Calculated properties

Crystal & Space group & System & Theory & Remark & Result \\
\hline
TaWN2 & Imm2, #44 & +6.75% shear strain between [100] and [001] & WC & - & N(E) within ~0.2 eV of EF 0.356 states/eV per atom; average electron speed at the Fermi level 5.300 10⁵ m/s \\
AuAgGa2 & Fm-3m & at 12 GPa & PBE & - & N(E) within ~0.2 eV of EF 0.379 states/eV per atom; average electron speed at the Fermi level 10.66 10⁵ m/s \\
Mg2FeVO6 & P4/mmm & - & PBEsol & - & N(E) within ~0.2 eV of EF 0.264 states/eV per atom; spin polarization P close to the Fermi level -54.84 %; largest local magnetic moment (spin contribution) 2.221 Bohr magnetons \\
WNbTe4 & - & sheet & rev-vdW-DF2 & - & N(E) within ~0.2 eV of EF 0.703 states/eV per atom; mean 2D Young's modulus 68.84 N/m \\
alpha-tantalum hemicarbide & P-3m1, #164 & - & revPBE & doubtful: the k-mesh, or the interpolation on it, may be too coarse & N(E) within ~0.2 eV of EF 0.241 states/eV per atom; average electron speed at the Fermi level 4.125 10⁵ m/s \\
Ni3Pd & Pmm2, #25 & - & PBE & - & N(E) within ~0.2 eV of EF 1.905 states/eV per atom; average electron speed at the Fermi level 1.802 10⁵ m/s; spin polarization P close to the Fermi level -82.11 %; largest local magnetic moment (spin contribution) 0.735 Bohr magnetons \\
PdPt3Ge2Si2 & Pm & - & vdW-DF-cx & - & N(E) within ~0.2 eV of EF 0.255 states/eV per atom \\
RuNi & R-3m, #166 & - & LDA & - & N(E) within ~0.2 eV of EF 1.281 states/eV per atom; average electron speed at the Fermi level 3.791 10⁵ m/s; ΔE relative to P3m1 11.48 meV per atom \\
CsCl-type InY & - & on the lattice of MgY & PBEsol & - & N(E) within ~0.2 eV of EF 0.546 states/eV per atom; average electron speed at the Fermi level 4.415 10⁵ m/s \\
RhCo & P-6m2 & - & PBEsol & - & N(E) within ~0.2 eV of EF 1.187 states/eV per atom; average electron speed at the Fermi level 3.435 10⁵ m/s; spin polarization P close to the Fermi level -5.15 %; polycrystalline shear modulus in the Voigt-Reuss-Hill approximation 126.3 GPa; Young's modulus (Voigt–Reuss–Hill average) 323.1 GPa; C11 437.5 GPa \\
In3Te2S & P-3m1 & -0.75% biaxial strain in the (0001) plane & PBE & - & N(E) within ~0.2 eV of EF 0.436 states/eV per atom; strain energy per atom 0.511 meV per atom; average in-plane stress (tensile positive) -0.452 GPa \\
HfZrIrP & Pm, #6 & on the lattice of HfZrCoP & PBEsol & - & N(E) within ~0.2 eV of EF 0.648 states/eV per atom \\